compound; symmetry; case; functional; lowest optical phonon at the zone centre (negative if imaginary) [cm⁻¹]
Cd₃SeTe₂; P6₃mc; -; Stillinger-Weber (force field); 26.98
zinc-blende GaAs; F-43m; +3% biaxial strain in the (001) plane, other dimensions held; PBE+D3(BJ); 257.6